clean (110) surface of tungsten, reaction nPrCOOH → C4H7O* + O* + H* (in which further bonds part too; nPrCOOH = butanoic acid), lateral cell area: 1.13 nm² by RPBE//r2SCAN+rVV10 (remark: r2SCAN+rVV10 missed its lab check on barriers) => transition-state energy (relative to the separated reactants) 0.07 eV
amorphous SiO2 with 4.1 OH per nm², reaction O-H* + Ru(C6H6)(chd) → O-Ru(C6H6)(chd·H)* (Ru(C6H6)(chd) = (benzene)(1,3-cyclohexadiene)ruthenium) at a full inhibitor layer of acetic acid (bound by AcOH + OH* → C2H3O2* + H2O; 3.4 per nm²), less one molecule per cell,, 1.45 nm² cell by r2SCAN+rVV10 (remark: not checked against measurements; a spectator ligand has slipped on or left its metal; an unconfirmed saddle; one patch of a glass that a learned potential made; the slab has a lower form) => transition-state energy (relative to the separated reactants) 0.92 eV, activation barrier (from the adsorbed state) 1.67 eV, shift of the transition-state energy by the inhibitor (inhibited less uninhibited surface, each at its best site) 1.25 eV
a-Al2O3 with an OH site density of 7.2 sites/nm², reaction [C4H10Si]H* + MoCl5 → [C4H10Si]MoCl4* + HCl at a full inhibitor layer of butylsilane (bound by SiH3(nBu) + H* → SiC4H11* + H2; 2.7 per nm²), less one molecule per cell,, lateral cell area: 1.11 nm² by r2SCAN+rVV10 (remark: not checked against measurements; one patch of a glass that a learned potential made; the slab has a lower form) => transition-state energy (relative to the separated reactants) -0.20 eV, activation barrier (from the adsorbed state) 1.07 eV, reaction energy (from the separated reactants to the adsorbed products) -0.57 eV, reaction energy (from the separated reactants to the separated products) -0.23 eV
bare Ru(0001), reaction [C5HF6O2]* + Ru(EtCp)2 → EtCp* + [C5HF6O2]Ru(EtCp)* (Ru(EtCp)2 = bis(ethylcyclopentadienyl)ruthenium) at a full inhibitor layer of hexafluoroacetylacetone (enol) (bound by Hhfac → C5HO2F6* + ½ H2; 2.5 per nm²), 1.57 nm² cell by rev-vdW-DF2//r2SCAN+rVV10 (remark: not checked against measurements; from a constrained structure, not a true saddle; its electronic state is in doubt) => transition-state energy (relative to the separated reactants) 5.89 eV, activation barrier (from the adsorbed state) 6.50 eV
amorphous Si3N4 surface with 4.3 NH2 nm⁻² and 4.3 NH nm⁻², reaction Ru(tmm)(CO)3 → Ru(tmm)(CO)2* + CO (Ru(tmm)(CO)3 = tricarbonyl(trimethylenemethane)ruthenium) at a full inhibitor layer of benzoic acid (bound by PhCOOH + NH2* → C7H5O2* + NH3; 4.3 per nm²), less one molecule per cell,, lateral cell area: 1.16 nm² by r2SCAN+rVV10 (remark: not checked against measurements; a higher saddle may lie on the way; from a constrained structure, not a true saddle; its edge-sharing tetrahedra may be unusually reactive; one patch of a glass that a learned potential made; the slab has a lower form) => transition-state energy (relative to the separated reactants) 2.49 eV, activation barrier (from the adsorbed state) 3.06 eV, shift of the transition-state energy by the inhibitor (inhibited less uninhibited surface, each at its best site) 1.57 eV
clean (110) surface of molybdenum, reaction Ta(NMe2)5 → Ta(NMe2)4* + NMe2* (Ta(NMe2)5 = pentakis(dimethylamido)tantalum), lateral cell area: 1.12 nm² by RPBE//r2SCAN+rVV10 (remark: r2SCAN+rVV10 missed its lab check on barriers; the saddle covers only part of the step) => transition-state energy (relative to the separated reactants) 1.58 eV
a-HfO2 with an OH site density of 6.7 sites/nm², reaction Ti(NMe2)4 → Ti(NMe2)3* + NMe2* (Ti(NMe2)4 = tetrakis(dimethylamido)titanium), lateral cell area: 1.19 nm² by HSE06-D3(BJ)//r2SCAN+rVV10 (remark: r2SCAN+rVV10 missed its lab check on barriers; a lower path may exist; one patch of a glass that a learned potential made) => transition-state energy (relative to the separated reactants) -0.70 eV
bare Cu(111), reaction HfCp(NMe2)3 → C11H22HfN3* + H* (by C-H scission; HfCp(NMe2)3 = (cyclopentadienyl)tris(dimethylamido)hafnium) at a full inhibitor layer of aniline (bound by aniline → C6H6N* + ½ H2; 5.4 per nm²), 1.48 nm² cell by r2SCAN+rVV10 (remark: not checked against measurements; a surface atom is drawn up, over an unknown barrier; from a constrained structure, not a true saddle) => transition-state energy (relative to the separated reactants) 2.72 eV, activation barrier (from the adsorbed state) 3.35 eV, shift of the transition-state energy by the inhibitor (inhibited less uninhibited surface, each at its best site) 3.36 eV
pristine TiN(100), reaction RuCp2 → C10H9Ru* + H* (by C-H scission, on the surface's metal atoms; RuCp2 = bis(cyclopentadienyl)ruthenium) at a full inhibitor layer of acetic acid (bound by AcOH → C2H3O2* + ½ H2; 5.6 per nm²), lateral cell area: 1.78 nm² by optB88-vdW//r2SCAN+rVV10 (remark: not checked against measurements; from a constrained structure, not a true saddle) => transition-state energy (relative to the separated reactants) 4.33 eV, activation barrier (from the adsorbed state) 4.95 eV, shift of the transition-state energy by the inhibitor (inhibited less uninhibited surface, each at its best site) 3.65 eV
a-Ta2O5 with an OH site density of 4.7 sites/nm², reaction O-H* + MoO2Cl2 → O-MoOCl2(OH)*, lateral cell area: 1.27 nm² by r2SCAN+rVV10 (remark: this method missed its lab check on barriers; a lower path may exist; a proton moves first, over the path's highest saddle; one patch of a glass that a learned potential made; other bonds change too; the slab has a lower form) => transition-state energy (relative to the separated reactants, after a proton's move) -1.65 eV
7 at.% F-doped silica glass (SiOF) modeled as Si36F8O68, reaction Si-F + HCl → Si-Cl + HF of one molecule with one Si-F bond, at one typical bond of length 1.58 Å, where the Si under attack is bound to F at 1.58 Å and three O at 1.60, 1.60 and 1.62 Å, and the departing F to 1 Si by r2SCAN on r2SCAN+rVV10 geometries (remark: barely checked against measurements; the glass is a bond-switching model; probably about 0.2 eV too low, to judge by coupled cluster on molecules) => transition-state energy (relative to the free gas and the empty glass) 1.85 eV, activation barrier (from the molecule's lowest state beside the bond) 2.07 eV
Cu2O(100) with 5.6 bridging OH per nm² (a model of copper's native oxide), reaction [C4H9O3P]H* + Ru(EtCp)2 → [C4H9O3P]Ru(EtCp)* + EtCpH (Ru(EtCp)2 = bis(ethylcyclopentadienyl)ruthenium) at a full inhibitor layer of butylphosphonic acid (bound by BuPO3H2 + OH* → PC4H10O3* + H2O; 5.6 per nm²), less one molecule per cell,, 1.43 nm² cell by rev-vdW-DF2//r2SCAN+rVV10 (remark: not checked against measurements; from a constrained structure, not a true saddle; the reference layer relaxed to a lower form) => transition-state energy (relative to the separated reactants) 4.76 eV, activation barrier (from the adsorbed state) 5.40 eV